Computed values

Task: estimate the r²SCAN+rVV10 result for TiTc(110)/TiSi$_2$(010) (Fddd).
Answer: work of separation per unit area 4.05 J m-2, shortest interatomic distance across the interface 2.29 angstrom and interfacial contact potential 0.245 eV

Q: What does r²SCAN+rVV10 give for RbHoS$_2$(0001)/Ta$_3$N$_5$(001)?
A: The work of separation per unit area is 0.256 J m-2, the shortest interatomic distance across the interface is 3.28 angstrom and the interface dipole barrier is -1.69 eV.

Task: estimate the r²SCAN+rVV10 result for LaNbO$_4$(110)/SrZn$_2$P$_2$(10-11), coincidence cell 2.
Answer: work of separation per unit area 0.726 J m-2, shortest interatomic distance across the interface 2.09 angstrom and interface dipole barrier -1.91 eV

Task: estimate the r²SCAN+rVV10 result for R-3c Ga2O3(10-11) on F-43m SiC(110).
Answer: work of separation per unit area 3.77 J m-2, shortest interatomic distance across the interface 1.65 angstrom and interface dipole barrier -0.410 eV

Task: estimate the r²SCAN+rVV10 result for InGaAs$_2$(100) [zincblende (110)]/CdCN$_2$(01-12).
Answer: work of separation per unit area 0.481 J m-2, shortest interatomic distance across the interface 2.34 angstrom and interface dipole barrier 0.736 eV

Task: estimate the r²SCAN+rVV10 result for Zn(0001)/TaO$_2$(110), coincidence cell 2.
Answer: work of separation per unit area 0.817 J m-2, shortest interatomic distance across the interface 2.17 angstrom and interfacial contact potential 0.0587 eV

Task: estimate the r²SCAN+rVV10 result for YNiSb(110)/TiO$_2$(110) (P4$_2$/mnm).
Answer: work of separation per unit area 1.57 J m-2, shortest interatomic distance across the interface 2.11 angstrom and interface dipole barrier -1.19 eV

Task: estimate the r²SCAN+rVV10 result for TaAs$_2$(100)/Co$_2$FeGa(111).
Answer: work of separation per unit area 3.60 J m-2, shortest interatomic distance across the interface 2.17 angstrom and interfacial contact potential 0.803 eV

Q: What does r²SCAN+rVV10 give for Cr(110)/VTc(110)?
A: The work of separation per unit area is 6.05 J m-2, the shortest interatomic distance across the interface is 2.56 angstrom and the interfacial contact potential is -0.193 eV.

Task: estimate the r²SCAN+rVV10 result for SrCuAs(10-12)/WSe$_2$(0001), coincidence cell 2.
Answer: work of separation per unit area 0.493 J m-2, shortest interatomic distance across the interface 2.86 angstrom and interface dipole barrier -0.637 eV

Task: estimate the r²SCAN+rVV10 result for CsHgF$_3$(110)/YF$_3$(111).
Answer: work of separation per unit area 1.17 J m-2, shortest interatomic distance across the interface 2.16 angstrom and interface dipole barrier -0.323 eV

Q: What does r²SCAN+rVV10 give for KF(100)/GeSe(001)?
A: The work of separation per unit area is 0.136 J m-2, the shortest interatomic distance across the interface is 3.01 angstrom and the interface dipole barrier is -0.687 eV.

Task: estimate the r²SCAN+rVV10 result for R-3m RbDyO2(10-11) on F-43m ZnSe(110).
Answer: work of separation per unit area 0.773 J m-2, shortest interatomic distance across the interface 1.88 angstrom and interface dipole barrier -2.87 eV

Q: What does r²SCAN+rVV10 give for PdGe(101)/PdSi(101), coincidence cell 3?
A: The work of separation per unit area is 3.11 J m-2, the shortest interatomic distance across the interface is 2.42 angstrom and the interfacial contact potential is -0.158 eV.

Task: estimate the r²SCAN+rVV10 result for Al(111)/LiC(101) (remark: this method failed a lab check: work of separation).
Answer: work of separation per unit area 0.341 J m-2

Q: What does r²SCAN+rVV10 give for P-4m2 Ga2AsP(100) [zincblende (110)] on Pm-3m BaSnO3(100)?
A: The work of separation per unit area is 1.15 J m-2, the shortest interatomic distance across the interface is 1.90 angstrom and the interface dipole barrier is 0.980 eV.

Task: estimate the r²SCAN+rVV10 result for double-layer TiTeSe$_4$ (remark: this method failed a lab check: work of separation).
Answer: separation energy per unit area 0.292 J m-2

Task: estimate the r²SCAN+rVV10 result for Pb(111)/Bi$_2$Se$_3$(0001) (remark: this method failed a lab check: work of separation).
Answer: work of separation per unit area 0.458 J m-2

Q: What does r²SCAN+rVV10 give for I4/mcm Ta5Si3(101) on Pm-3m YPd3(111)?
A: The work of separation per unit area is 3.54 J m-2, the shortest interatomic distance across the interface is 2.44 angstrom and the interfacial contact potential is 0.128 eV.

Task: estimate the r²SCAN+rVV10 result for Pnma BaCO3(001) on Pn-3m Cu2O(111).
Answer: work of separation per unit area 0.768 J m-2, shortest interatomic distance across the interface 1.88 angstrom and interface dipole barrier -3.04 eV

Q: What does r²SCAN+rVV10 give for Fd-3m Si(100) on P63mc BeO(10-10)?
A: The work of separation per unit area is 1.01 J m-2, the shortest interatomic distance across the interface is 1.83 angstrom and the interface dipole barrier is 1.50 eV.

Task: estimate the r²SCAN+rVV10 result for SrS$_2$(001)/hexagonal CdS(10-10).
Answer: work of separation per unit area 0.512 J m-2, shortest interatomic distance across the interface 2.61 angstrom and interface dipole barrier -0.257 eV

Q: What does r²SCAN+rVV10 give for RbLaO$_2$(0001)/hexagonal GaN(0001)A, coincidence cell 2?
A: The work of separation per unit area is 0.443 J m-2, the shortest interatomic distance across the interface is 2.85 angstrom and the interface dipole barrier is -2.76 eV.

Q: What does r²SCAN+rVV10 give for MoP$_2$(111)/Sb$_2$S$_3$(100), coincidence cell 2 (remark: this method failed a lab check: work of separation)?
A: The work of separation per unit area is 0.517 J m-2.